DFT results

low-density amorphous InGaZnO4 (5.53 g/cm³), O atom (bonded to 1 In, 1 Ga and 1 Zn; 3.59 Å from the defect) at an O vacancy (charge +2; the missing O was bonded to 1 In, 1 Ga and 1 Zn; nearest metals Ga at 1.8 Å, Zn at 1.8 Å, In at 2.2 Å, Zn at 2.8 Å and Zn at 3.3 Å) by DFT-r2SCAN (remark: such values missed their lab check; a learned potential made the glass) -> ¹⁷O quadrupole coupling C_Q (eQV_zz/h) -5.17 MHz, η_Q 0.82